{"compound": "TiSnSi2O8", "space_group": "Immm, #71", "method": "DFT-PBEsol", "hole mass (harmonic mean over directions) [m_e]": 1.603, "shear modulus (Hill average) [GPa]": 136.9, "Young's modulus (Hill average) [GPa]": 346.9, "Poisson's ratio (Hill average)": 0.267, "longitudinal speed of sound in a polycrystal [km/s]": 9.198}
{"compound": "ordered In1.5Ga0.5O3", "space_group": "R3, #146", "method": "r2SCAN+rVV10", "remark": "doubtful", "hole mass (harmonic mean over directions) [m_e]": 1.637}
{"compound": "ordered Si0.5Ge0.5O2", "space_group": "P21/c, #14", "system": "(001) plane strained biaxially by +0.75%", "method": "DFT-PBEsol", "hole mass (harmonic mean over directions) [m_e]": 1.266}
{"compound": "ordered BaZr0.5Ti0.5O3", "space_group": "P4/mmm, #123", "system": "(100) plane strained biaxially by +3%", "method": "DFT-PBEsol", "remark": "doubtful", "hole mass (harmonic mean over directions) [m_e]": 1.312}
{"compound": "SrClI", "space_group": "F-43m, #216", "method": "DFT-PBE", "hole mass (harmonic mean over directions) [m_e]": 0.947}
{"compound": "ScIn2GaO6", "space_group": "R3", "system": "+1% biaxial strain in the (0001) plane", "method": "DFT-PBE", "hole mass (harmonic mean over directions) [m_e]": 1.796, "energy relative to the unstrained cell [meV/atom]": 2.293, "mean in-plane stress, positive in tension [GPa]": 3.218}
{"compound": "Tl3Cl2Br", "space_group": "P-6m2", "method": "GLLB-SC", "hole mass (harmonic mean over directions) [m_e]": 0.534}
{"compound": "ordered Sn0.5Si0.5O2", "space_group": "C2, #5", "system": "at p = 4 GPa", "method": "DFT (LDA)", "remark": "doubtful", "hole mass (harmonic mean over directions) [m_e]": 6.383}
{"compound": "BiSbSe2Te", "space_group": "R3m, #160", "method": "LAK", "hole mass (harmonic mean over directions) [m_e]": 0.126}
{"compound": "ordered InGa0.5Al0.5O3", "space_group": "R3, #146", "method": "PBE+D3", "hole mass (harmonic mean over directions) [m_e]": 1.950}
{"compound": "BaYbMg4Bi4", "space_group": "C2/m, #12", "method": "DFT-PBEsol", "remark": "4f levels left out", "hole mass (harmonic mean over directions) [m_e]": 0.072}
{"compound": "B6AlSb7", "space_group": "Cm, #8", "system": "uniaxially strained by +1.2% along [100]", "method": "DFT-PBE", "remark": "doubtful: the gap is so narrow that the bands may be inverted", "hole mass (harmonic mean over directions) [m_e]": 0.213}
{"compound": "ordered Ge0.5Si0.5N", "space_group": "P3m1, #156", "method": "PBE+D3(BJ)", "hole mass (harmonic mean over directions) [m_e]": 0.526}
{"compound": "Sc4AlGaN6", "space_group": "P4/nmm, #129", "system": "+1.5% biaxial (100) strain at constant perpendicular cell length", "method": "DFT-PBEsol", "remark": "doubtful: the gap is so narrow that the bands may be inverted", "hole mass (harmonic mean over directions) [m_e]": 0.346}
{"compound": "BAl5N5P", "space_group": "P3m1", "method": "DFT (LDA)", "hole mass (harmonic mean over directions) [m_e]": 0.396}
{"compound": "Y2InGaO6", "space_group": "P-6m2", "method": "DFT-r2SCAN", "hole mass (harmonic mean over directions) [m_e]": 1.234}